Computed values

With r2SCAN with semicore states, we obtain for an In atom (bonded to 6 O at 2.07 to 2.35 Å) in InGaZnO4 in the amorphous state (no defects, quench #7) (remark: such values missed their lab check, which had only other elements; a learned potential made the glass) a quadrupole coupling C_Q of ¹¹⁵In of -284 MHz.